First-principles data

formula & space group & system & theory & calculated smallest direct gap [eV] \\
\hline
tetragonal Sb$_2$O$_2$BrI & P4mm & 2D sheet, 2-layer slab & HSE & 2.490 \\
(110) tetragonal ZnCdTe$_2$ surface & I$\bar{4}$2d & film 4.5 angstroms in thickness & HSE06@PBE & 2.909 \\